Within HSE06 hybrid DFT, HgMgS₂ (01-18) [R3m] (outermost layer MgS (out of HgMgS2), subsurface HgMgS2, from the bulk band edges) is found to have an electron affinity of 4.85 eV.